Formula; Symmetry; Case; Functional; Result
Hf2(CN2)N2; P-3m1; -; DFT-r2SCAN; κL along the highest-κ direction at room temperature (r2SCAN, BTE) 3.76 W/(m·K)
Ca2BiF; Cmcm; temperature: 300; DFT-r2SCAN; "κL along the highest-κ direction at room temperature (r2SCAN, BTE) 2.09 W/(m·K); r2SCAN-BTE orientationally averaged lattice thermal conductivity at room temperature in the isotopically pure limit 1.68 W/(m·K); Γ_4ph/Γ_total of heat-carrying phonons at room temperature (r2SCAN, BTE) 11.5 %; thermal-conductivity-weighted median phonon mean free path at room temperature from r2SCAN BTE calculations 16.7 nm; BTE-calculated LTC along the a axis at room temperature using r2SCAN 1.64 W/(m·K); κ_lat,b (300 K, BTE, r2SCAN) 1.30 W/(m·K)"
Mg3ZnTe4; I-42m; temperature: 300; DFT-r2SCAN; "κL along the highest-κ direction at room temperature (r2SCAN, BTE) 12.14 W/(m·K); r2SCAN-BTE orientationally averaged lattice thermal conductivity at room temperature in the isotopically pure limit 12.52 W/(m·K); Γ_4ph/Γ_total of heat-carrying phonons at room temperature (r2SCAN, BTE) 17.3 %; thermal-conductivity-weighted median phonon mean free path at room temperature from r2SCAN BTE calculations 233.2 nm; BTE-calculated LTC along the a axis at room temperature using r2SCAN 12.14 W/(m·K); κ_lat,b (300 K, BTE, r2SCAN) 12.14 W/(m·K)"
chalcopyrite ZnSiAs2; -; -; r2SCAN+rVV10; κL along the highest-κ direction at room temperature (r2SCAN, BTE) 23.52 W/(m·K)
MgCdSi2P4; I-4; -; r2SCAN+rVV10; "κL along the highest-κ direction at room temperature (r2SCAN, BTE) 14.10 W/(m·K); κL/κL,bulk for 50 nm grains at room temperature (r2SCAN+vdW) 30.5 %"
chalcopyrite CuAlSe2; -; -; DFT-r2SCAN; "κL along the highest-κ direction at room temperature (r2SCAN, BTE) 6.04 W/(m·K); r2SCAN-BTE orientationally averaged lattice thermal conductivity at room temperature in the isotopically pure limit 5.77 W/(m·K); Γ_4ph/Γ_total of heat-carrying phonons at room temperature (r2SCAN, BTE) 14.6 %; thermal-conductivity-weighted median phonon mean free path at room temperature from r2SCAN BTE calculations 144.3 nm; BTE-calculated LTC along the a axis at room temperature using r2SCAN 5.56 W/(m·K); κ_lat,b (300 K, BTE, r2SCAN) 5.56 W/(m·K)"
Hg2CdTe2S; Cmc21; -; r2SCAN+rVV10; κL along the highest-κ direction at room temperature (r2SCAN, BTE) 0.50 W/(m·K)
Ca6SnO8; Fm-3m; -; DFT-r2SCAN; "κL along the highest-κ direction at room temperature (r2SCAN, BTE) 8.66 W/(m·K); lattice thermal conductivity enhancement on isotopic purification at room temperature (r2SCAN) 1.29 %"